First-principles data

Ga2Ag3Ca in Cmmm by DFT (r2SCAN) => electric field gradient V_zz at Ca 1.94 ×10²¹ V/m², EFG asymmetry (Ca) 0.06, Ca quadrupolar coupling constant C_Q (absolute value) 1.91 MHz, highest nuclear quadrupole resonance frequency of calcium 0.409 MHz, electric field gradient V_zz at Ga -3.14 ×10²¹ V/m², EFG asymmetry (Ga) 0.21
TaAg3S4 in P-43m by r²SCAN+rVV10 => electric field gradient V_zz at Ag -4.66 ×10²¹ V/m², EFG asymmetry (Ag) 0.00, electric field gradient V_zz at Ta 0.00 ×10²¹ V/m², electric field gradient V_zz at S -2.94 ×10²¹ V/m², EFG asymmetry (S) 0.00, S quadrupolar coupling constant C_Q (absolute value) 4.93 MHz
AgVO3·H2O in Pnma by r²SCAN+rVV10 => electric field gradient V_zz at H 3.45 ×10²¹ V/m², EFG asymmetry (H) 0.12, H quadrupolar coupling constant C_Q (absolute value) 0.239 MHz, highest nuclear quadrupole resonance frequency of hydrogen 0.186 MHz
CrRbF6 in R-3 by r²SCAN+U => electric field gradient V_zz at Rb 1.49 ×10²¹ V/m², EFG asymmetry (Rb) 0.00, Rb quadrupolar coupling constant C_Q (absolute value) 4.81 MHz, highest nuclear quadrupole resonance frequency of rubidium 2.41 MHz, electric field gradient V_zz at Cr -12.5 ×10²¹ V/m², EFG asymmetry (Cr) 0.00
ZnNa2KF6 in P2_1/c by DFT (r2SCAN) => electric field gradient V_zz at K -2.93 ×10²¹ V/m², EFG asymmetry (K) 0.62, K quadrupolar coupling constant C_Q (absolute value) 4.28 MHz, highest nuclear quadrupole resonance frequency of potassium 2.27 MHz, electric field gradient V_zz at Na 0.87 ×10²¹ V/m², EFG asymmetry (Na) 0.99
GaPTeS3 in P1 by r²SCAN+rVV10 => electric field gradient V_zz at Te -70.3 ×10²¹ V/m², EFG asymmetry (Te) 0.99
In5CaO8 in F-43m by DFT (r2SCAN) => electric field gradient V_zz at Ca 0.00 ×10²¹ V/m²
C16H13NO2 in P-1 by r²SCAN+rVV10 => electric field gradient V_zz at N -8.58 ×10²¹ V/m², EFG asymmetry (N) 0.10, N quadrupolar coupling constant C_Q (absolute value) 4.24 MHz, highest nuclear quadrupole resonance frequency of nitrogen 3.29 MHz
Y5Zn2Se2 in Cmce by DFT (r2SCAN) => electric field gradient V_zz at Zn 2.70 ×10²¹ V/m², EFG asymmetry (Zn) 0.28, Zn quadrupolar coupling constant C_Q (absolute value) 7.98 MHz, highest nuclear quadrupole resonance frequency of zinc 2.36 MHz, electric field gradient V_zz at Se -2.18 ×10²¹ V/m², EFG asymmetry (Se) 0.80
Au4AtCl3 in Cmm2 by r²SCAN+rVV10 => electric field gradient V_zz at At -140 ×10²¹ V/m², EFG asymmetry (At) 0.92
Ca2AgF6 in P-1 by DFT (r2SCAN) => electric field gradient V_zz at Ag -18.3 ×10²¹ V/m², EFG asymmetry (Ag) 0.37, electric field gradient V_zz at Ca 1.22 ×10²¹ V/m², EFG asymmetry (Ca) 0.74, Ca quadrupolar coupling constant C_Q (absolute value) 1.21 MHz, highest nuclear quadrupole resonance frequency of calcium 0.243 MHz
RuCoMgP2 in I-4m2 by DFT (r2SCAN) => electric field gradient V_zz at P 1.48 ×10²¹ V/m², EFG asymmetry (P) 0.93
Cu10HfSr in Pmmm by DFT (r2SCAN) => electric field gradient V_zz at Sr 6.86 ×10²¹ V/m², EFG asymmetry (Sr) 0.20, Sr quadrupolar coupling constant C_Q (absolute value) 50.6 MHz, highest nuclear quadrupole resonance frequency of strontium 8.41 MHz, electric field gradient V_zz at Hf 18.6 ×10²¹ V/m², EFG asymmetry (Hf) 0.48
SnMoP2O8 in C2/m by r²SCAN+U => electric field gradient V_zz at P -3.02 ×10²¹ V/m², EFG asymmetry (P) 0.32
C5H6N2NiO6 in P-1 by r²SCAN+U+rVV10 => electric field gradient V_zz at Ni -3.08 ×10²¹ V/m², EFG asymmetry (Ni) 0.86, Ni quadrupolar coupling constant C_Q (absolute value) 12.0 MHz, highest nuclear quadrupole resonance frequency of nickel 6.72 MHz
cesium uranyl nitrate in R-3c by DFT (r2SCAN) => electric field gradient V_zz at Cs -7.22 ×10²¹ V/m², EFG asymmetry (Cs) 0.00, Cs quadrupolar coupling constant C_Q (absolute value) 0.599 MHz, highest nuclear quadrupole resonance frequency of cesium 0.128 MHz, electric field gradient V_zz at U 106 ×10²¹ V/m², EFG asymmetry (U) 0.00
CoCu2Rb3F9 in C2 by r²SCAN+U => electric field gradient V_zz at Cu -23.3 ×10²¹ V/m², EFG asymmetry (Cu) 0.66, Cu quadrupolar coupling constant C_Q (absolute value) 124 MHz, highest nuclear quadrupole resonance frequency of copper 66.1 MHz, electric field gradient V_zz at Co 9.05 ×10²¹ V/m², EFG asymmetry (Co) 0.12
Zn2AuPd6 in P4_2/mnm by DFT (r2SCAN) => electric field gradient V_zz at Zn -0.79 ×10²¹ V/m², EFG asymmetry (Zn) 0.34, Zn quadrupolar coupling constant C_Q (absolute value) 2.34 MHz, highest nuclear quadrupole resonance frequency of zinc 0.688 MHz
Ac3RuO9B in P6_3 by DFT (r2SCAN) => electric field gradient V_zz at B 2.64 ×10²¹ V/m², EFG asymmetry (B) 0.02, B quadrupolar coupling constant C_Q (absolute value) 2.60 MHz, highest nuclear quadrupole resonance frequency of boron 1.30 MHz
CoZrSc2 in P4/mmm by DFT (r2SCAN) => electric field gradient V_zz at Sc 0.60 ×10²¹ V/m², EFG asymmetry (Sc) 0.00, Sc quadrupolar coupling constant C_Q (absolute value) 3.21 MHz, highest nuclear quadrupole resonance frequency of scandium 0.688 MHz, electric field gradient V_zz at Zr 0.12 ×10²¹ V/m², EFG asymmetry (Zr) 0.00
Al8AgCa3 in R3m by DFT (r2SCAN) => electric field gradient V_zz at Ag -0.79 ×10²¹ V/m², EFG asymmetry (Ag) 0.00
C12H18F12FeN6Sb2 in R-3 by r²SCAN+rVV10 => electric field gradient V_zz at N -4.38 ×10²¹ V/m², EFG asymmetry (N) 0.01, N quadrupolar coupling constant C_Q (absolute value) 2.17 MHz, highest nuclear quadrupole resonance frequency of nitrogen 1.63 MHz
GaZn2Y5 in I4/mcm by DFT (r2SCAN) => electric field gradient V_zz at Zn -4.31 ×10²¹ V/m², EFG asymmetry (Zn) 0.51, Zn quadrupolar coupling constant C_Q (absolute value) 12.7 MHz, highest nuclear quadrupole resonance frequency of zinc 3.65 MHz, electric field gradient V_zz at Ga 3.77 ×10²¹ V/m², EFG asymmetry (Ga) 0.00
Sn4Pd in P4/nbm by DFT (r2SCAN) => electric field gradient V_zz at Pd 0.40 ×10²¹ V/m², EFG asymmetry (Pd) 0.00, Pd quadrupolar coupling constant C_Q (absolute value) 6.31 MHz, highest nuclear quadrupole resonance frequency of palladium 1.89 MHz, electric field gradient V_zz at Sn 7.72 ×10²¹ V/m², EFG asymmetry (Sn) 0.57
GaIr2 in C2/m by DFT (r2SCAN) => electric field gradient V_zz at Ga -6.48 ×10²¹ V/m², EFG asymmetry (Ga) 0.60, Ga quadrupolar coupling constant C_Q (absolute value) 26.8 MHz, highest nuclear quadrupole resonance frequency of gallium 14.2 MHz
Sn2GaSb in I-42d by r²SCAN+rVV10 => electric field gradient V_zz at Sb -0.09 ×10²¹ V/m², EFG asymmetry (Sb) 0.00, Sb quadrupolar coupling constant C_Q (absolute value) 1.23 MHz, highest nuclear quadrupole resonance frequency of antimony 0.370 MHz
ZrLi6KO6 in R-3m by DFT (r2SCAN) => electric field gradient V_zz at O 1.20 ×10²¹ V/m², EFG asymmetry (O) 0.32, O quadrupolar coupling constant C_Q (absolute value) 0.740 MHz, highest nuclear quadrupole resonance frequency of oxygen 0.218 MHz
YbPbF5 in C2/c by DFT (r2SCAN) => electric field gradient V_zz at Pb 7.33 ×10²¹ V/m², EFG asymmetry (Pb) 0.22
ordered Ba0.25Ca0.75Al2 in R3m by DFT (r2SCAN) => electric field gradient V_zz at Ba -1.56 ×10²¹ V/m², EFG asymmetry (Ba) 0.00, Ba quadrupolar coupling constant C_Q (absolute value) 8.93 MHz, highest nuclear quadrupole resonance frequency of barium 4.46 MHz
C2H6NaO3PSe in P2_1/c by r²SCAN+rVV10 => electric field gradient V_zz at Na -1.38 ×10²¹ V/m², EFG asymmetry (Na) 0.06, Na quadrupolar coupling constant C_Q (absolute value) 3.47 MHz, highest nuclear quadrupole resonance frequency of sodium 1.74 MHz, electric field gradient V_zz at P -5.45 ×10²¹ V/m², EFG asymmetry (P) 0.79
AlGaCu4TiSc in P4/mmm by DFT (r2SCAN) => electric field gradient V_zz at Sc -0.55 ×10²¹ V/m², EFG asymmetry (Sc) 0.00, Sc quadrupolar coupling constant C_Q (absolute value) 2.93 MHz, highest nuclear quadrupole resonance frequency of scandium 0.627 MHz, electric field gradient V_zz at Ti 1.10 ×10²¹ V/m², EFG asymmetry (Ti) 0.00
CeCl3F in C2/m by r²SCAN+rVV10 => electric field gradient V_zz at Ce -11.8 ×10²¹ V/m², EFG asymmetry (Ce) 0.75, electric field gradient V_zz at F 3.82 ×10²¹ V/m², EFG asymmetry (F) 0.23